Simulation summary

Q: What does rev-vdW-DF2 give for ScBr3 (R-3) (remark: has imaginary modes)?
A: The energy of a C2/m structure above this one is 0.002 eV/atom.